Computed values

At the SG4 level, Ca5MgS6 (space group C2/m) (remark: doubtful) shows a m_e* of 0.42 m₀. According to r2SCAN, the (100) facet of YbMn2Ge2 (ytterbium manganese germanide) (space group I4/mmm) (film 7.8 angstroms in thickness) (remark: doubtful) has a work function Φ of 3.98 eV. At the PBEsol level, ZrGa2Al (space group I-4m2) shows a near-Fermi-level density of states (DOS, window half-width ≈ 0.2 eV) of 0.293 states/eV per atom, a Fermi velocity averaged over the Fermi surface of 6.928 10⁵ m/s, a G_VRH of 82.96 GPa, a polycrystalline Young's modulus (Hill) of 199.3 GPa, a c11 of 196.3 GPa and a c12 of 104.8 GPa. According to HLE17, an atomically thin sheet of TiS2I2 (space group P-1) (layer count 1) has a calculated band gap E_g of 0.89 eV. At the HSE06 level, In4P2AsSb (11-20) (space group P3m1) (film 8.6 angstroms in thickness) shows an EA of 3.67 eV. According to PBEsol, the (100) facet of K2CdSnS4 (potassium cadmium tin sulfide) (space group I-4) (film 10.9 angstroms in thickness) has an E_vac − E_VBM of 5.83 eV. According to r²SCAN+rVV10, a sheet of Mo2STe3 (space group Pmn21) (2 layers) has a hole effective mass (harmonic mean over directions) of 1.534 m₀. At the r2SCAN level, a Mg-for-Sr substitution in Ba-Sr-Ca compound BaSr2Ca3 (space group P4/mmm) (site fraction 1/8) shows a substitution energy E_sub of 0.08 eV.